1. Pd3S2 (space group C2/c): r2SCAN intraband plasma frequency 2.39 eV, RMS Fermi velocity 2.85 ×10⁵ m/s, electrical resistivity times electron MFP 26.5 ×10⁻¹⁶ Ω m², smallest principal plasma frequency 1.95 eV, maximum Drude plasma frequency 2.86 eV, resistivity × MFP along the best axis 19.8 ×10⁻¹⁶ Ω m²